First-principles data

[DFT-r2SCAN] Pb2ZnO2BrCl (Cm) (remark: doubtful: it includes the strain energy of another functional's geometry): energy of mixing from Pb2ZnO2Br2 and Pb2ZnO2Cl2 in the C2/m structure = 1.772 meV/atom